Calculated properties

Si vacancy near the interface of SiO2 on 4H-SiC(11-20), 2.2 Å into the 4H-SiC from interface 2, at a site bonded to 4 C
functional: HISS
remark: one site in one model; a metastable level in HSE06; the defect moves or rebonds away from this site; includes a wider rearrangement of the stack; the same calculation in HSE06 missed its lab check
thermodynamic transition level ε(+1/0) relative to the 4H-SiC valence band maximum: 2.97 eV
thermodynamic transition level ε(0/-1) relative to the 4H-SiC valence band maximum: 2.37 eV